{"formula": "low-density amorphous InGaZnO4 (4.75 g/cm³)", "case": "O atom (bonded to 1 In, 1 Ga and 1 Zn; 3.90 Å from the defect) at an O vacancy holding one H (charge -1; as H on metal; the missing O was bonded to 2 In, 1 Ga and 1 Zn; nearest metals Ga at 1.7 Å, Zn at 2.6 Å, In at 2.6 Å, In at 3.0 Å and Zn at 3.4 Å)", "xc": "HSE06 on r²SCAN geometries", "remark": "such values missed their lab check; a learned potential made the glass; it may ionize in a larger cell; metals trap two of the electrons, and in HSE06 such forms are almost never as stable as charge +1; includes a lasting rearrangement of the glass; the sign means little, as η is near 1", "quadrupole coupling C_Q of ¹⁷O [MHz]": -3.95}
{"formula": "amorphous indium gallium zinc oxide with an atomic ratio of In:Ga:Zn = 3:1:2", "case": "O atom (bonded to 1 In and 2 Zn at 1.88 to 2.04 Å), no defects, quench #5", "xc": "LAK on r²SCAN geometries", "remark": "such values missed their lab check; a learned potential made the glass", "quadrupole coupling C_Q of ¹⁷O [MHz]": 3.69}
{"formula": "amorphous indium gallium zinc oxide with an atomic ratio of In:Ga:Zn = 2:1:1", "case": "O atom (bonded to 3 In at 2.05 to 2.13 Å), no defects, quench #6", "xc": "HSE06 on r²SCAN geometries", "remark": "such values missed their lab check; a learned potential made the glass", "quadrupole coupling C_Q of ¹⁷O [MHz]": 4.77}
{"formula": "amorphous ternary oxide containing indium and gallium in a mole ratio of 3 to 1", "case": "O atom (bonded to 2 In and 1 Ga at 1.80 to 2.12 Å), no defects, quench #3", "xc": "HSE06 on r²SCAN geometries", "remark": "such values missed their lab check; a learned potential made the glass", "quadrupole coupling C_Q of ¹⁷O [MHz]": 5.44}
{"formula": "amorphous indium gallium zinc oxide with an atomic ratio of In:Ga:Zn = 4:2:3", "case": "O atom (bonded to 2 In and 2 Zn at 2.03 to 2.20 Å), no defects, quench #5", "xc": "LAK on r²SCAN geometries", "remark": "such values missed their lab check; a learned potential made the glass", "quadrupole coupling C_Q of ¹⁷O [MHz]": -1.70}
{"formula": "amorphous indium gallium zinc oxide with an atomic ratio of In:Ga:Zn = 4:1:1", "case": "O atom (bonded to 3 In and 1 Zn at 1.90 to 2.38 Å), no defects, quench #4", "xc": "r²SCAN", "remark": "such values missed their lab check; a learned potential made the glass", "quadrupole coupling C_Q of ¹⁷O [MHz]": -2.91, "field-gradient asymmetry η": 0.48}
{"formula": "amorphous In-Ga-Zn oxide (In:Ga:Zn = 1:1:2)", "case": "O atom (bonded to 1 In, 2 Ga and 1 Zn; 3.56 Å from the defect) at interstitial H (charge +1; as a hydroxyl; nearest metals Ga at 2.4 Å, Zn at 2.5 Å, Ga at 3.2 Å, In at 3.3 Å and In at 3.6 Å)", "xc": "LAK on r²SCAN geometries", "remark": "such values missed their lab check; a learned potential made the glass", "quadrupole coupling C_Q of ¹⁷O [MHz]": 2.06}
{"formula": "amorphous In-Ga-Zn oxide (In:Ga:Zn = 10:1:1)", "case": "O atom (bonded to 3 In and 1 Ga; 3.52 Å from the defect) at interstitial H (charge -1; as a hydroxyl; nearest metals Zn at 2.3 Å, Ga at 2.4 Å, In at 2.6 Å, In at 2.6 Å and In at 2.9 Å)", "xc": "LAK on r²SCAN geometries", "remark": "such values missed their lab check; a learned potential made the glass; it may ionize in a larger cell; metals trap two of the electrons, and in HSE06 such forms are almost never as stable as charge +1; includes a lasting rearrangement of the glass", "quadrupole coupling C_Q of ¹⁷O [MHz]": -2.88}
{"formula": "amorphous indium gallium zinc oxide with an atomic ratio of In:Ga:Zn = 5:1:6", "case": "O atom (bonded to 2 In, 1 Ga and 1 Zn at 1.93 to 2.22 Å), no defects, quench #3", "xc": "r²SCAN", "remark": "such values missed their lab check; a learned potential made the glass; the sign means little, as η is near 1", "quadrupole coupling C_Q of ¹⁷O [MHz]": -2.03, "field-gradient asymmetry η": 0.99}
{"formula": "amorphous indium gallium zinc oxide with an atomic ratio of In:Ga:Zn = 1:2:1", "case": "O atom (bonded to 2 Ga and 1 Zn; 3.08 Å from the defect) at an O vacancy (charge +2; the missing O was bonded to 2 Ga and 1 Zn; nearest metals Zn at 2.2 Å, Ga at 2.3 Å, Ga at 2.3 Å, Ga at 3.0 Å and Ga at 3.2 Å)", "xc": "HSE06 on r²SCAN geometries", "remark": "such values missed their lab check; a learned potential made the glass", "quadrupole coupling C_Q of ¹⁷O [MHz]": -5.72}
{"formula": "amorphous indium gallium zinc oxide with an atomic ratio of In:Ga:Zn = 2:1:3", "case": "O atom (bonded to 2 In and 1 Ga; 2.50 Å from the defect) at an O vacancy (charge 0; the missing O was bonded to 1 In, 1 Ga and 2 Zn; nearest metals Ga at 1.7 Å, In at 1.9 Å, Zn at 2.0 Å, Zn at 2.6 Å and Ga at 2.8 Å)", "xc": "HSE06 on r²SCAN geometries", "remark": "such values missed their lab check; a learned potential made the glass; it may ionize in a larger cell", "quadrupole coupling C_Q of ¹⁷O [MHz]": -6.08}
{"formula": "amorphous In-Ga-Zn oxide (In:Ga:Zn = 1:3:2)", "case": "O atom (bonded to 1 In, 1 Ga and 1 Zn; 2.78 Å from the defect) at an O vacancy holding two H (charge 0; as two H on metals; the missing O was bonded to 2 Ga and 1 Zn; nearest metals Ga at 1.9 Å, Ga at 2.0 Å, Zn at 2.2 Å, Ga at 3.1 Å and Ga at 3.2 Å)", "xc": "HSE06 on r²SCAN geometries", "remark": "such values missed their lab check; a learned potential made the glass", "quadrupole coupling C_Q of ¹⁷O [MHz]": 4.90}